reaction in which H2O2 in water oxidizes the gallium–arsenic bond of the GaAs model cluster Ga(OH)2(H2O)-AsH2, 6 more waters included explicitly, 1 mol dm⁻³ etchant, oxidation proceeds stepwise
functional: PBE0-D3(BJ)/SMD//B3LYP-D4
remark: this method missed its lab check; the change with temperature is unreliable; the metal has fewer neighbors than in many solids, so may react far more easily than its film; the metal may hold too few waters; ωB97M-V's barriers on metals are below measured ones
log10 of the reaction rate per bond in 1/s from the Eyring equation at 80 °C with 1 M etchant: -1.9